Computed values

DFT (PBEsol) predicts that LiAuAl2Se4 (I-42m) has a density ρ of 5.149 g/cm³, an average nearest-neighbor distance ⟨d$_{NN}$⟩ of 2.444 Å, a lattice parameter a of 5.523 Å, a c of 12.13 Å and a ⟨d⟩ from the Au site to its 4 NNs of 2.584 Å.